Simulation summary

intermetallic PdAu (11-20) (R-3m, rhombohedral), film 9.8 angstroms in thickness | DFT (PBE) | theoretical band gap: 0.0 eV
wurtzite GaN (P63mc), (10-10) surface, 13.9 Å film | DFT (PBE) | valence band maximum below the vacuum level: 5.7 eV; vs experiment: GaN (P63mc): ionisation energy 7.5 eV (p-type; sum of electron affinity and band gap)
La$_2$SbBi (R-3m, rhombohedral), neutral Bi$_{\mathrm{Sb}}$, supercell size: 28 atoms | DFT (PBEsol) | average outward relaxation of the first-neighbor shell around the defect: 0.030 Å | maximum host-atom displacement Δr$_{max}$: 0.031 Å
2H-WSe$_2$, Fe$_{\mathrm{W}}$, +4.5% equibiaxial strain parallel to (0001), Fe doping level 12.5% | rev-vdW-DF2 | theoretical energy separation between the highest filled and lowest empty states: 0.049 eV